{"compound": "trigonal Ca2Al2Se5", "space_group": "P-3m1, #164", "system": "In on the Al site, 1 in every 8 substituted", "method": "r2SCAN+D4", "remark": "doubtful: it includes the strain energy of another functional's geometry", "substitution energy E_sub [eV]": 0.61}
{"compound": "HfTiFeIr", "space_group": "F-43m", "method": "OFR2", "magnetization M [Bohr magnetons per atom]": 0.23}